monoclinic ZrSrSiO5 (C2/c), negative charge carriers (e⁻) by HSE06 with spin–orbit coupling → highest power factor over relaxation time (300 K) 5.4 ×10¹⁰ W/(m K² s), highest power factor over relaxation time (600 K) 15 ×10¹⁰ W/(m K² s), highest power factor over relaxation time (900 K) 24 ×10¹⁰ W/(m K² s)
tetragonal LiLaTiO4 (lithium lanthanum titanium oxide) (P4/nmm), at 300 kelvin by r2SCAN → frequency below which heat is carried (50%) 82 cm-1, frequency below which heat is carried (90%) 345 cm-1
orthorhombic Gd3AlO6 (gadolinium aluminum oxide) (Cmc21) by r2SCAN → rms displacement at 298 K (Gd, a) 0.065 Å, rms displacement at 298 K (Gd, b) 0.067 Å, rms displacement at 298 K (Gd, c) 0.064 Å, rms displacement at 298 K (Al, a) 0.071 Å, rms displacement at 298 K (Al, b) 0.065 Å, rms displacement at 298 K (Al, c) 0.059 Å
monoclinic SnFeLaSrO6 (Pc), at 600 kelvin by r2SCAN+U → lattice thermal conductivity (a) 2.4 W/(m K), lattice thermal conductivity (b) 2.2 W/(m K), lattice thermal conductivity (c) 2.4 W/(m K)
Mg3NiO4 (Cmmm) by r2SCAN+U → rms displacement along one axis at 0 K (Mg) 0.047 Å, rms displacement along one axis at 0 K (Ni) 0.037 Å, rms displacement along one axis at 0 K (O) 0.051 Å
orthorhombic copper(II) sulfide (Cmcm) by r2SCAN → computed band gap 0.00 eV
Ba3ZrS5 (I4/mcm) by HSE06 → electronic permittivity 5.07, refractive index 2.25, birefringence 0.047, reflectance below the gap 0.148, electronic polarisability 35.3 Å³ per formula unit
monoclinic ZnSb2 (zinc antimonide) (P21/c), p-type carriers by HSE06 with spin–orbit coupling → Seebeck coefficient at 600 K (doping 1e+18 per cm³) 522 μV/K, Seebeck coefficient at 600 K (doping 1e+19 per cm³) 325 μV/K, Seebeck coefficient at 600 K (doping 1e+20 per cm³) 140 μV/K, Seebeck coefficient at 600 K (doping 1e+21 per cm³) 32 μV/K